Calculated properties

According to GGA-PBE, Ga6InAlSb8 (F-43m) has a mixing energy relative to AlGa3Sb4 and InGa3Sb4 in the P-43m structure of 2.420 meV atom⁻¹.